Simulation summary

Crystal & Space group & Method & Remark & Result \\
\hline
Nb3V3Sn2 & R32 & r²SCAN & - & 11 component of the elastic stiffness tensor in Voigt notation 218 GPa; 12 component of the elastic stiffness tensor in Voigt notation 128 GPa; 13 component of the elastic stiffness tensor in Voigt notation 110 GPa; 33 component of the elastic stiffness tensor in Voigt notation 192 GPa; 44 component of the elastic stiffness tensor in Voigt notation 60.6 GPa; 14 component of the elastic stiffness tensor in Voigt notation 8.7 GPa \\
rhombohedral PaS3Tl & R-3, no. 148 & r²SCAN+rVV10 & - & 11 component of the elastic stiffness tensor in Voigt notation 66.8 GPa; 12 component of the elastic stiffness tensor in Voigt notation 47.6 GPa; 13 component of the elastic stiffness tensor in Voigt notation 22.1 GPa; 33 component of the elastic stiffness tensor in Voigt notation 23.1 GPa; 44 component of the elastic stiffness tensor in Voigt notation 9.0 GPa; 14 component of the elastic stiffness tensor in Voigt notation -1.2 GPa \\
FeTeBr$_7$ & P1, No. 1 & r²SCAN+U+rVV10 & - & 11 component of the elastic stiffness tensor in Voigt notation 21.3 GPa; 12 component of the elastic stiffness tensor in Voigt notation 8.5 GPa; 13 component of the elastic stiffness tensor in Voigt notation 7.3 GPa; 22 component of the elastic stiffness tensor in Voigt notation 20.9 GPa; 23 component of the elastic stiffness tensor in Voigt notation 7.1 GPa; 33 component of the elastic stiffness tensor in Voigt notation 21.1 GPa \\
C9H7N3OS & P-1 & r²SCAN+rVV10 & - & 24 component of the elastic stiffness tensor in Voigt notation 3.1 GPa; 25 component of the elastic stiffness tensor in Voigt notation 1.2 GPa; 26 component of the elastic stiffness tensor in Voigt notation 2.7 GPa; 34 component of the elastic stiffness tensor in Voigt notation 9.0 GPa; 35 component of the elastic stiffness tensor in Voigt notation 0.9 GPa; 36 component of the elastic stiffness tensor in Voigt notation 0.8 GPa \\
Y$_2$PdPtIn$_4$ & Amm2, No. 38 & r²SCAN & - & 44 component of the elastic stiffness tensor in Voigt notation 33.2 GPa; 55 component of the elastic stiffness tensor in Voigt notation 54.2 GPa; 66 component of the elastic stiffness tensor in Voigt notation 77.3 GPa \\
Ta$_3$NbC$_4$ & Cmmm, No. 65 & r²SCAN & - & 44 component of the elastic stiffness tensor in Voigt notation 190 GPa; 55 component of the elastic stiffness tensor in Voigt notation 300 GPa; 66 component of the elastic stiffness tensor in Voigt notation 190 GPa \\
NbV$_4$Ni$_4$P$_4$ & I4/m, No. 87 & r²SCAN & - & 16 component of the elastic stiffness tensor in Voigt notation -8.8 GPa \\
BaAg2VSeS3 & P1 & r²SCAN & - & 24 component of the elastic stiffness tensor in Voigt notation 3.1 GPa; 25 component of the elastic stiffness tensor in Voigt notation -4.0 GPa; 26 component of the elastic stiffness tensor in Voigt notation -2.1 GPa; 34 component of the elastic stiffness tensor in Voigt notation 5.7 GPa; 35 component of the elastic stiffness tensor in Voigt notation -4.0 GPa; 36 component of the elastic stiffness tensor in Voigt notation -1.5 GPa \\
yttrium oxytungstate & P2$_1$2$_1$2$_1$, No. 19 & r²SCAN & - & 11 component of the elastic stiffness tensor in Voigt notation 249 GPa; 12 component of the elastic stiffness tensor in Voigt notation 105 GPa; 13 component of the elastic stiffness tensor in Voigt notation 109 GPa; 22 component of the elastic stiffness tensor in Voigt notation 242 GPa; 23 component of the elastic stiffness tensor in Voigt notation 95.4 GPa; 33 component of the elastic stiffness tensor in Voigt notation 226 GPa \\
Mg3ZrNi8 & R3m & r²SCAN & - & 11 component of the elastic stiffness tensor in Voigt notation 255 GPa; 12 component of the elastic stiffness tensor in Voigt notation 103 GPa; 13 component of the elastic stiffness tensor in Voigt notation 95.0 GPa; 33 component of the elastic stiffness tensor in Voigt notation 263 GPa; 44 component of the elastic stiffness tensor in Voigt notation 66.2 GPa; 14 component of the elastic stiffness tensor in Voigt notation -12.6 GPa \\
YBiO3 & R3c & r²SCAN & - & 11 component of the elastic stiffness tensor in Voigt notation 111 GPa; 12 component of the elastic stiffness tensor in Voigt notation 54.8 GPa; 13 component of the elastic stiffness tensor in Voigt notation 14.7 GPa; 33 component of the elastic stiffness tensor in Voigt notation 70.5 GPa; 44 component of the elastic stiffness tensor in Voigt notation 27.2 GPa; 14 component of the elastic stiffness tensor in Voigt notation 13.1 GPa \\
lutetium polonide & Fm$\bar{3}$m, No. 225 & r²SCAN+rVV10 & elastically unstable & 11 component of the elastic stiffness tensor in Voigt notation 159 GPa; 12 component of the elastic stiffness tensor in Voigt notation 14.9 GPa; 44 component of the elastic stiffness tensor in Voigt notation -5.7 GPa \\